r²SCAN run on hexagonal BiRhZr in P63mc finished: shear modulus = 55 GPa, Young's modulus = 144 GPa
r2SCAN+rVV10 run on monoclinic AsSSbSe2 in P21/c finished: shear modulus = 13 GPa, Young's modulus = 33 GPa
r²SCAN run on NTi finished: shear modulus = 203 GPa, Young's modulus = 495 GPa; vs measured: shear modulus 192 GPa (cubic), Young's modulus 440 GPa
r²SCAN run on orthorhombic BaGeSi in Pnma finished: shear modulus = 19 GPa, Young's modulus = 49 GPa
GGA-PBEsol run on tetragonal Al6Co5Fe5Si4 in I-4 finished: shear modulus = 147 GPa, Young's modulus = 363 GPa
r²SCAN run on cubic O6RbTe2 in Fd-3m finished: shear modulus = 66 GPa, Young's modulus = 168 GPa
r2SCAN+rVV10 run on orthorhombic AlInN2 in Pna21 finished: shear modulus = 89 GPa, Young's modulus = 228 GPa
r²SCAN run on monoclinic La6Ni6P16S in Cm finished: shear modulus = 63 GPa, Young's modulus = 157 GPa
r²SCAN run on monoclinic LaN3SrTi in C2/c finished: shear modulus = 52 GPa, Young's modulus = 134 GPa
r²SCAN run on rhombohedral B4SZr3 in R-3m finished: shear modulus = 162 GPa, Young's modulus = 384 GPa
r²SCAN run on orthorhombic CaO6PtSn2 in Cmmm finished: shear modulus = 76 GPa, Young's modulus = 200 GPa
GGA-PBEsol run on Sc6Zr2C6NH in Fm-3m finished: shear modulus = 126 GPa, Young's modulus = 306 GPa
r²SCAN run on hexagonal HfP2Ta in P63/mmc finished: shear modulus = 77 GPa, Young's modulus = 202 GPa
r2SCAN+rVV10 run on orthorhombic Cu5K3Se5 in Cmcm finished: shear modulus = 13 GPa, Young's modulus = 35 GPa
r²SCAN run on rhombohedral Se2TbZr in R-3m finished: shear modulus = 39 GPa, Young's modulus = 103 GPa
r²SCAN run on rhombohedral FeMn3Si4 in R3 finished: shear modulus = 113 GPa, Young's modulus = 282 GPa
r²SCAN run on Fe2Co in P-3m1 finished: shear modulus = 114 GPa, Young's modulus = 287 GPa
r²SCAN run on monoclinic B3CaO7Sc in P21 finished: shear modulus = 125 GPa, Young's modulus = 313 GPa
GGA-PBEsol run on rhombohedral O7Sr9 in R-3m finished: shear modulus = 21 GPa, Young's modulus = 56 GPa
r²SCAN run on orthorhombic AlGaI4 in P212121 finished: shear modulus = 3 GPa, Young's modulus = 7 GPa
r²SCAN run on Ca3CdO4 in Pm-3m finished: shear modulus = 76 GPa, Young's modulus = 189 GPa
r2SCAN+rVV10 run on triclinic Cu2In2S5Sn in P1 finished: shear modulus = 23 GPa, Young's modulus = 61 GPa
r²SCAN run on rhombohedral Ba3O6PbRu in R-3c finished: shear modulus = 43 GPa, Young's modulus = 112 GPa
r2SCAN+rVV10 run on trigonal S16Se9W8 in P-3 finished: shear modulus = 27 GPa, Young's modulus = 67 GPa
r²SCAN run on hexagonal C3LuW2 in P63/mmc finished: shear modulus = 190 GPa, Young's modulus = 470 GPa
r²SCAN run on bixbyite Al2O3 in Ia-3 finished: shear modulus = 142 GPa, Young's modulus = 354 GPa; vs measured: Al2O3 (R-3c): Young's modulus 370 GPa (ceramic, 99.5% dense); Al2O3 (phase not stated): shear modulus 155 GPa (300 K)
r²SCAN run on hexagonal AlAuTi in P63/mmc finished: shear modulus = 63 GPa, Young's modulus = 164 GPa
r²SCAN run on rhombohedral Al9Ca5In6 in R-3m finished: shear modulus = 38 GPa, Young's modulus = 89 GPa
r²SCAN run on NiMn5N5 in P4/nmm finished: shear modulus = 116 GPa, Young's modulus = 288 GPa
r2SCAN+rVV10 run on NaSnN in P63mc finished: shear modulus = 26 GPa, Young's modulus = 69 GPa
r²SCAN run on MnNb3Se6 in P6322 finished: shear modulus = 45 GPa, Young's modulus = 109 GPa
r²SCAN run on tetragonal GaLa2Li2Pr4 in I4/mmm finished: shear modulus = 17 GPa, Young's modulus = 42 GPa